First-principles data

The reaction Ru(tmm)(CO)3 → Ru(tmm)(CO)2* + CO* (Ru(tmm)(CO)3 = tricarbonyl(trimethylenemethane)ruthenium) at a full inhibitor layer of isopropanol (bound by iPrOH → C3H7O* + ½ H2; 3.8 per nm²), less one molecule per cell, on bare Ru(0001) surface (surface cell area 1.57 nm², p = 10 Pa) was studied in transition-state theory on optB88-vdW//r²SCAN+rVV10 (remark: not checked against measurements; an unconfirmed saddle; the inhibitors move aside, over an unknown barrier; the product can fall back, so it assumes a further step that takes 1 s; with estimated vibrations), where its log10 of the site-normalised net rate (s⁻¹) at 150 °C, parallel reactions not considered equals 0.8, its log10 of the site-normalised net rate (s⁻¹) at 250 °C, parallel reactions not considered equals 0.7 and its log10 of the site-normalised net rate (s⁻¹) at 350 °C, parallel reactions not considered equals 0.5.